Calculations on Pt_Al in aluminum nitride (AlN) (charge -1, spin 1, about Cs symmetry, nucleus: Pt with 4 N at 2.11 to 2.17 Å, part of the defect and with the most spin) with HSE06 (remark: transition-metal guests' couplings missed their lab check; much of the isotropic part may be the PAW potential's error; the orbital term is left out, and may be large) yield a principal component of A(¹⁹⁵Pt) with the smallest absolute value of -542 MHz, a platinum-195 hyperfine interaction principal value of second-largest magnitude of -619 MHz, a platinum-195 hyperfine interaction principal value of largest magnitude of -846 MHz and a core contribution to the ¹⁹⁵Pt Fermi-contact term (A_1c) of -980 MHz.